Task: estimate the RPBE result for Cl substituting for Ru at the Σ3 (112)[1-10] symmetric tilt grain boundary in CsCl-type RuAl (one solute atom per 0.87 nm²) (remark: not checked against measurements).
Answer: Rice-Wang change in work of separation per solute atom, solute at its most stable site on either fracture surface (negative if embrittling) -4.66 eV

Task: estimate the r2SCAN result for interstitial H at the coincidence interface of tetragonal MoSi2(110) with bcc Ta(110) (one solute atom per 1.06 nm², matched at 3:7 surface cells, rotated by 24.7°, Ta strained by 1.4% and -3.1%) (remark: this method missed its lab check; an idealized interface, with no sites tried inside the Ta; the conductor would break within itself first).
Answer: ΔW_sep per solute atom (Rice-Wang), solute on the MoSi₂ fracture surface, negative for embrittlement 0.10 eV and change in work of separation per unit area, solute on the MoSi₂ fracture surface 0.02 J m⁻²

Task: estimate the PBEsol result for interstitial H at the coincidence interface of tetragonal MoSi2(110) with Ti(0001) (one solute atom per 0.71 nm², matched at 4:9 surface cells, rotated by 0.1°, Ti strained by 2.8% and 2.5%) (remark: the same calculation in r2SCAN missed its lab check; an idealized interface, with no sites tried inside the Ti; the conductor would break within itself first).
Answer: ΔW_sep per solute atom (Rice-Wang), solute on the MoSi₂ fracture surface, negative for embrittlement 0.39 eV

Task: estimate the r2SCAN result for Ga at the Σ5 (310)[001] symmetric tilt grain boundary in fcc Ag (one solute atom per 1.07 nm²) (remark: only its sign was checked against measurements).
Answer: ΔW_sep per solute atom (Rice-Wang), as-cleaved solute site, negative for embrittlement 0.03 eV and segregation-induced change in ideal work of fracture per unit area, solute staying at its as-cleaved site 0.00 J m⁻²

Task: estimate the RPBE result for H at the Ir(111)/β-Si₃N₄(0001) coincidence interface (one solute atom per 1.60 nm², matched at 25:3 surface cells, rotated by 30°, Si3N4 strained by 3.2% and 3.2%) (remark: the same calculation in r2SCAN missed its lab check; an idealized interface, with no sites tried inside the Si3N4; includes a transfer of charge that parted faces wouldn't have).
Answer: ΔW_sep per solute atom (Rice-Wang), solute on the Si₃N₄ fracture surface, negative for embrittlement -0.58 eV

Q: What does PBEsol give for Si in hcp Ru at the symmetric tilt grain boundary with boundary plane (11-23) and rotation axis [1-100] (one solute atom per 0.83 nm²) (remark: only its sign in r2SCAN was checked against measurements)?
A: The Rice-Wang change in work of separation per solute atom, solute at its most stable site on either fracture surface (negative if embrittling) is -0.85 eV.

Q: What does r2SCAN give for interstitial F solute at the symmetric tilt grain boundary of C11b MoSi₂ with boundary plane (112) and tilt axis [1-10] (one solute atom per 0.82 nm²) (remark: not checked against measurements)?
A: The Rice-Wang change in work of separation per solute atom, solute at its most stable site on either fracture surface (negative if embrittling) is -2.91 eV, the change in work of separation per unit area (solute at its most stable site on either fracture surface) is -0.57 J m⁻² and the solute segregation energy to the free surface of MoSi₂, interstitial bulk reference, most favourable site on either fracture surface (negative favours segregation) is -6.16 eV.

Task: estimate the RPBE result for N at the coincidence interface of Mo(110) with TiN(001) (one solute atom per 0.84 nm², matched at 12:10 surface cells, rotated by 26.2°, TiN strained by -1.9% and -4.1%) (remark: the same calculation in r2SCAN missed its lab check; an idealized interface, with no sites tried inside the TiN; the fracture surfaces are metastable).
Answer: change in Griffith work of interfacial separation per solute atom (Rice-Wang, negative if embrittling), solute on the molybdenum fracture surface -0.50 eV

Task: estimate the RPBE result for interstitial C at the metastable form of the coincidence interface of C54 TiSi2(001) with N-terminated TiN(111) (one solute atom per 1.38 nm², matched at 7:19 surface cells, rotated by 4.2°, TiN strained by -3.1% and -3.6%, with a the shortest axis and c the longest) (remark: the same calculation in r2SCAN missed its lab check; an idealized interface, with no sites tried inside the TiN; the clean interface may be only metastable; the fracture surfaces are metastable; the host has moments that may be an artifact; the conductor would break within itself first).
Answer: ΔW_sep per solute atom (Rice-Wang), solute on the TiN fracture surface, negative for embrittlement -0.29 eV

Task: estimate the PBEsol result for Cl at the Σ9 (114)[1-10] symmetric tilt grain boundary in fcc Cu (one solute atom per 1.08 nm²) (remark: only its sign in r2SCAN was checked against measurements).
Answer: ΔW_sep per solute atom (Rice-Wang), as-cleaved solute site, negative for embrittlement -2.21 eV

Task: estimate the PBEsol result for interstitial H at the coincidence interface of CoAl(110) with Si-terminated 3C-SiC(111) (one solute atom per 0.90 nm², matched at 8:11 surface cells, rotated by 12.4°, SiC strained by 3.1% and -3.3%) (remark: the same calculation in r2SCAN missed its lab check; an idealized interface, with no sites tried inside the SiC; the host has moments that may be an artifact; the interface was relaxed in a higher electronic state; includes a transfer of charge that parted faces wouldn't have).
Answer: ΔW_sep per solute atom (Rice-Wang), solute on the SiC fracture surface, negative for embrittlement -1.26 eV

Q: What does RPBE give for Ir(P) Σ11 (113)/[1-10] symmetric tilt grain boundary, fcc Ir host with P at the boundary (one solute atom per 0.86 nm²) (remark: only its sign in r2SCAN was checked against measurements)?
A: The ΔW_sep per solute atom (Rice-Wang), as-cleaved solute site, negative for embrittlement is -1.87 eV.

Q: What does PBEsol give for O solute at the Σ5(310)[001] STGB in fcc Rh (one solute atom per 0.91 nm²) (remark: only its sign in r2SCAN was checked against measurements)?
A: The Rice-Wang change in work of separation per solute atom, solute at its most stable site on either fracture surface (negative if embrittling) is -2.26 eV.

Task: estimate the r2SCAN result for interstitial N at the coincidence interface of Al3Sc(111) with Si-terminated 3C-SiC(111) (one solute atom per 1.16 nm², matched at 4:13 surface cells, rotated by 13.9°, SiC strained by 4.1% and 4.1%) (remark: this method missed its lab check; an idealized interface, with no sites tried inside the SiC; the conductor would break within itself first).
Answer: ΔW_sep per solute atom (Rice-Wang), solute on the Al₃Sc fracture surface, negative for embrittlement 1.22 eV and change in work of separation per unit area, solute on the Al₃Sc fracture surface 0.17 J m⁻²

Q: What does PBEsol give for O at an interstitial site of the Σ5 (210)[001] symmetrical tilt boundary in CsCl-structured NiAl (one solute atom per 0.73 nm²) (remark: not checked against measurements)?
A: The Rice-Wang change in work of separation per solute atom, solute at its most stable site on either fracture surface (negative if embrittling) is -1.19 eV.

Q: What does r2SCAN give for Ti at the coincidence boundary between Mo (110) and 3C-SiC (111) terminated by Si (one solute atom per 0.84 nm², matched at 6:5 surface cells, rotated by 19.5°, SiC strained by 2.3% and 0.2%) (remark: this method missed its lab check; an idealized interface, with no sites tried inside the SiC)?
A: The change in Griffith work of interfacial separation per solute atom (Rice-Wang, negative if embrittling), solute on the molybdenum fracture surface is 0.06 eV and the work of separation with solute minus that without, per area (solute on the Mo side of the fracture) is 0.01 J m⁻².